- clean a-Al2O3 surface, inhibitor layer of aniline (bound by aniline → C6H6N* + H*), 1.11 nm² cell: rev-vdW-DF2//r2SCAN+rVV10 (remark: r2SCAN+rVV10 missed its lab check on layers' densities and losses; one patch of a glass that a learned potential made) θ_sat, until sites run out or further molecules gain over 0.7 eV less than the first 2.7 molecules per nm²
- SiOCH model surface of methylated a-SiO2 (2.8 Si-CH3/nm², 1.4 OH/nm²), inhibitor layer of trimethoxy(phenyl)silane (bound by SiPh(OMe)3 + H* → SiC8H11O2* + CH4O), 1.45 nm² cell: HSE06-D3(BJ)//r2SCAN+rVV10 (remark: r2SCAN+rVV10 missed its lab check on layers' densities and losses; another form might fill its gaps; one patch of a glass that a learned potential made; the slab may have a lower form; this layer may not form) θ_sat, until sites run out or further molecules gain over 0.5 eV less than the first 0.7 molecules per nm²
- amorphous HfO2 with 6.7 OH per nm², inhibitor layer of methanethiol (bound by MeSH + OH* → CH3S* + H2O), 1.19 nm² cell: HSE06-D3(BJ)//r2SCAN+rVV10 (remark: r2SCAN+rVV10 missed its lab check on layers' densities and losses; one patch of a glass that a learned potential made) θ_sat, until sites run out or further molecules gain over 0.5 eV less than the first 3.3 molecules per nm²
- clean Cu(111) surface, inhibitor layer of bis(dimethylamino)dimethylsilane (bound by SiMe2(NMe2)2 → SiC6H17N2* + ½ H2), 1.48 nm² cell: r2SCAN+rVV10 (remark: this method missed its lab check on layers' densities and losses; the full layer is unfavourable at 200 °C and 100 Pa; this layer may not form) θ_sat, until sites run out or further molecules gain over 0.5 eV less than the first 2.0 molecules per nm²
- clean W(110) surface, inhibitor layer of benzoic acid (bound by PhCOOH → C7H5O2* + ½ H2), 1.48 nm² cell: optB88-vdW//r2SCAN+rVV10 (remark: r2SCAN+rVV10 missed its lab check on layers' densities and losses) θ_sat, until sites run out or further molecules gain over 2.0 eV less than the first 2.0 molecules per nm²